According to HSE06 hybrid DFT, the (11-20) trigonal Sc2HfIr2 surface [P-3m1] (thickness t = 6.7 Å) has a work function of 3.79 eV.
At the r2SCAN meta-GGA level, the (100) tetragonal Y2Ge3N4O3 surface [P-421m] (thickness t = 3.9 Å) shows a CBM depth below vacuum of 2.75 eV.
At the HSEsol level, the (010) orthorhombic TiMo surface [Pmmn] (thickness t = 14.1 Å) (remark: doubtful: it includes the strain energy of another functional's geometry) shows a surface energy γ of 2.95 J/m².
According to HSE06 hybrid DFT, the (11-20) trigonal Ac2S2Te surface [P-3m1] (thickness t = 7.3 Å) has a mean nearest-neighbour distance of 2.967 Å, a film thickness t from the outermost nuclear positions of 5.019 Å and a shortest interatomic distance of 2.798 Å.